Simulation summary

a learned potential, quasi-harmonic to first order, on a structure that the potential relaxed and DFT didn't run on NdVO3 (P2_1/m, monoclinic) finished: MLIP-predicted CLTE at T = 300 K, averaged over the three axes = 5.9 ppm/°C, average linear CTE (300–1000 K, MLIP) = 7.1 ppm/°C, MLIP-predicted mode-averaged Gruneisen parameter at T = 300 K = 1.20, αV KT (300 K, ML potential) = 3.37 MPa/K
a learned potential, quasi-harmonic to first order, on a structure that the potential relaxed and DFT didn't run on LiEr4Ge4 (Pnma, orthorhombic) finished: MLIP-predicted CLTE at T = 300 K, averaged over the three axes = 11.3 ppm/°C, average linear CTE (300–1000 K, MLIP) = 11.7 ppm/°C, MLIP-predicted mode-averaged Gruneisen parameter at T = 300 K = 1.43, αV KT (300 K, ML potential) = 2.60 MPa/K, lattice thermal expansion coefficient (1/a)(da/dT) at 300 K with an ML potential = 12.6 ppm/°C, MLIP-predicted axial thermal expansion coefficient αb at 300 K = 11.9 ppm/°C
a learned potential, quasi-harmonic to first order, on a structure that the potential relaxed and DFT didn't run on CoTi2O5 (Cmcm) finished: MLIP-predicted CLTE at T = 300 K, averaged over the three axes = 5.7 ppm/°C, average linear CTE (300–1000 K, MLIP) = 7.1 ppm/°C, MLIP-predicted mode-averaged Gruneisen parameter at T = 300 K = 1.17, αV KT (300 K, ML potential) = 3.19 MPa/K, lattice thermal expansion coefficient (1/a)(da/dT) at 300 K with an ML potential = 2.1 ppm/°C, MLIP-predicted axial thermal expansion coefficient αb at 300 K = 7.6 ppm/°C
a learned potential, quasi-harmonic to first order, on a structure that the potential relaxed and DFT didn't run on Cd2Mn3O8 (C2/m, monoclinic) finished: MLIP-predicted CLTE at T = 300 K, averaged over the three axes = 6.4 ppm/°C, average linear CTE (300–1000 K, MLIP) = 7.9 ppm/°C, MLIP-predicted mode-averaged Gruneisen parameter at T = 300 K = 1.08, αV KT (300 K, ML potential) = 2.97 MPa/K
a learned potential, quasi-harmonic to first order, on a structure that the potential relaxed and DFT didn't run on V3Cr2B6 (Cmmm, orthorhombic) finished: MLIP-predicted CLTE at T = 300 K, averaged over the three axes = 5.6 ppm/°C, average linear CTE (300–1000 K, MLIP) = 7.3 ppm/°C, MLIP-predicted mode-averaged Gruneisen parameter at T = 300 K = 1.45, αV KT (300 K, ML potential) = 4.60 MPa/K, lattice thermal expansion coefficient (1/a)(da/dT) at 300 K with an ML potential = 4.6 ppm/°C, MLIP-predicted axial thermal expansion coefficient αb at 300 K = 4.2 ppm/°C
a learned potential, quasi-harmonic to first order, on a structure that the potential relaxed and DFT didn't run on LaAl2Si2 (P-3m1) finished: MLIP-predicted CLTE at T = 300 K, averaged over the three axes = 9.4 ppm/°C, average linear CTE (300–1000 K, MLIP) = 10.3 ppm/°C, MLIP-predicted mode-averaged Gruneisen parameter at T = 300 K = 1.32, αV KT (300 K, ML potential) = 2.26 MPa/K, lattice thermal expansion coefficient (1/a)(da/dT) at 300 K with an ML potential = 9.9 ppm/°C, MLIP-predicted axial thermal expansion coefficient αb at 300 K = 9.9 ppm/°C
a learned potential, quasi-harmonic to first order, on a structure that the potential relaxed and DFT didn't run on Cu3SiS4 (I-42m, tetragonal) finished: MLIP-predicted CLTE at T = 300 K, averaged over the three axes = 8.4 ppm/°C, average linear CTE (300–1000 K, MLIP) = 9.4 ppm/°C, MLIP-predicted mode-averaged Gruneisen parameter at T = 300 K = 1.06, αV KT (300 K, ML potential) = 2.21 MPa/K, lattice thermal expansion coefficient (1/a)(da/dT) at 300 K with an ML potential = 8.5 ppm/°C, MLIP-predicted axial thermal expansion coefficient αb at 300 K = 8.5 ppm/°C